First-principles data

DFT-r2SCAN predicts that Sr2RhSn2 (C2/m) (remark: metallic, and in good metals electrons carry most of the heat) has a B/G of 2.32, a speed of sound (longitudinal) of 3.58 km/s, a speed of sound (transverse waves) of 1.87 km/s, an average acoustic velocity of 2.09 km/s, a Debye temperature TD of 204 K and a κph,min of 0.43 W m⁻¹ K⁻¹.
DFT-r2SCAN gives Ti6C3ON2 (C2/m, #12) a C46 of -1.2 GPa.
DFT-r2SCAN predicts that Sc3Ca (P-6m2, #187) has a volume-normalized absorption cross section of a small nanosphere in water (400–700 nm) of 24 μm²/μm³ and a volume-normalized absorption cross section of a small nanosphere in water (700–1350 nm) of 5.7 μm²/μm³.
DFT-r2SCAN gives Ga2CuY2 (C2/m, #12) an average Bader volume of Y of 16.9 Å^3, an average Bader volume of Cu of 19.5 Å^3 and an average Bader volume of Ga of 25.5 Å^3.